Calculated properties

With r²SCAN+rVV10, we obtain for K2InGaBr4 (space group P2/m) an average QTAIM charge of K of 0.83 e, an average QTAIM charge of In of 0.71 e, an average QTAIM charge of Ga of 0.68 e and an average QTAIM charge of Br of -0.76 e.